crystal	space group	method	remark	result
Tl₃Mn₂SnF₉	P3̄m1	HSE06	-	calculated min. direct gap 3.34 eV; calculated band-gap energy (incl. SOC) 2.99 eV
Nd₃FeGaSe₇	P6₃	HSE06	4f levels left out	calculated min. direct gap 2.49 eV
Tl₃Ce₃PaS₈	R3̄m	HSE06	-	calculated min. direct gap 1.95 eV
SrTmAgSe₃	P2₁/m	r2SCAN+rVV10	4f levels left out	calculated min. direct gap 1.31 eV
CaCuSF	P4/nmm	HSE06	-	calculated min. direct gap 2.90 eV; calculated band-gap energy (incl. SOC) 2.88 eV
RbTaV₂O₈	Pnma	HSE06	-	calculated min. direct gap 4.34 eV; calculated band-gap energy (incl. SOC) 4.32 eV; calculated Eg^dir (with SOC) 4.33 eV
NaLa(SO4)2·H2O	P3121	HSE06	-	calculated min. direct gap 7.74 eV; calculated band-gap energy (incl. SOC) 7.67 eV
HgNpVI₆	P312	HSE06	-	calculated min. direct gap 1.33 eV
Sr₂CdWO₆	P2₁/c	HSE06	-	calculated min. direct gap 4.76 eV; calculated band-gap energy (incl. SOC) 4.56 eV; calculated Eg^dir (with SOC) 4.62 eV
Cs₂KMg₂H₇	I4/mmm	r²SCAN	-	calculated min. direct gap 3.77 eV
Ho(CH₃ON)₂(HCO₂)₃	C2	HSE06	4f levels left out	calculated min. direct gap 6.49 eV
K3(CO3)F	R-3c	HSE06	-	calculated min. direct gap 5.87 eV; calculated band-gap energy (incl. SOC) 5.87 eV
Cs₃CaPb₂Cl₉	P3̄m1	HSE06	-	calculated min. direct gap 4.24 eV; calculated band-gap energy (incl. SOC) 3.25 eV; calculated Eg^dir (with SOC) 3.25 eV
(BBrCl₂)(BBr₃)	Pm	r2SCAN+rVV10	-	calculated min. direct gap 4.39 eV
mercurous bromide	I4/mmm	HSE06	-	calculated min. direct gap 3.42 eV; calculated band-gap energy (incl. SOC) 2.73 eV; calculated Eg^dir (with SOC) 3.41 eV
copper(II) phosphate	P3̄m1	r²SCAN	-	calculated min. direct gap 1.36 eV
LiAgCeBr₆	P3̄1c	HSE06	-	calculated min. direct gap 2.01 eV; calculated band-gap energy (incl. SOC) 1.90 eV
CsRh₃S₅	C2/m	r²SCAN	-	calculated min. direct gap 0.71 eV
Ba₄U₃O₁₀	C2	HSE06	-	calculated min. direct gap 1.71 eV
iron(III) bromide	P1	HSE06	-	calculated min. direct gap 2.65 eV
FeSc₂TiO₆	P1	r2SCAN+U	-	calculated min. direct gap 2.05 eV
Y₂SiCl₂	P3̄m1	r2SCAN+rVV10	-	calculated min. direct gap 0.54 eV
NaScAs2O7	C2	HSE06	-	calculated min. direct gap 5.90 eV; calculated band-gap energy (incl. SOC) 5.86 eV
C10H10N8Ni	P-1	HSE06	-	calculated min. direct gap 3.58 eV